Computed values

formula	case	functional	remark	bond dissociation energy (BDE) at 0 K [eV]
TaH → Ta + H (gas phase)	-	ωB97M-V//ωB97X-D3(BJ)	not checked against measurements; a ground state's spin is unsure; an atom's spin-orbit lowering may be too small	2.33
unimolecular decomposition of SiF₂I₂(g) to SiFI₂(g) and F(g)	-	CCSD(T)//ωB97X-D3(BJ)	not checked against measurements	6.49
the gas-phase dissociation MoCl2(OEt) → MoCl2 + OEt	-	PBE0-D3(BJ)//ωB97X-D3(BJ)	not checked against measurements; a structure keeps a stray imaginary mode	3.73
gas-phase dissociation SeCl(NEtMe) → SeCl + NEtMe	-	r²SCAN-D4//ωB97X-D3(BJ)	not checked against measurements	2.17
the gas-phase dissociation TaF2(OH) → TaF(OH) + F	-	ωB97M-V//ωB97X-D3(BJ)	not checked against measurements; a ground state's spin is unsure	6.77
the gas-phase dissociation SiCl2(NH3) → SiCl2 + NH3	-	ωB97M-V//ωB97X-D3(BJ)	not checked against measurements	0.85
unimolecular decomposition of SiHFBr₂(g) to SiHFBr(g) and Br(g)	-	B2GP-PLYP-D3(BJ)//ωB97X-D3(BJ)	not checked against measurements	4.00
CuS → Cu + S (gas phase)	-	CCSD(T)//ωB97X-D3(BJ)	not checked against measurements	2.87
bond scission in a free Nb(SH)₄ molecule to form Nb(SH)₃ and SH	-	PBE0-D3(BJ)//ωB97X-D3(BJ)	not checked against measurements	3.48
gas-phase dissociation InMe3(NHMe2) → InMe3 + HNMe2	-	r²SCAN-D4//ωB97X-D3(BJ)	not checked against measurements	0.80
bond scission in a free B(CF₃)₃ molecule to form B(CF₃)₂ and CF₃	-	ωB97M-V//ωB97X-D3(BJ)	not checked against measurements	4.44
unimolecular decomposition of Zr(O)H(g) to ZrH(g) and O(g)	-	ωB97M-V//ωB97X-D3(BJ)	not checked against measurements; a ground state's spin is unsure	7.87
unimolecular decomposition of FeI₂(CO)₃(g) to FeI(CO)₃(g) and I(g)	-	PBE0-D3(BJ)//ωB97X-D3(BJ)	not checked against measurements; a ground state's spin is unsure	1.59
gas-phase dissociation AlF3(SMe2) → AlF2(SMe2) + F	-	CCSD(T)//ωB97X-D3(BJ)	not checked against measurements	7.08
the gas-phase dissociation SbH3 → SbH2 + H	-	B2GP-PLYP-D3(BJ)//ωB97X-D3(BJ)	not checked against measurements	2.70
gas-phase dissociation c-C5HF7 → C5F7 (SMILES FC1=[C]C(F)(F)C(F)(F)C1(F)F) + H	parent molecule: 1,3,3,4,4,5,5-heptafluorocyclopentene	PBE0-D3(BJ)//ωB97X-D3(BJ)	not checked against measurements	4.94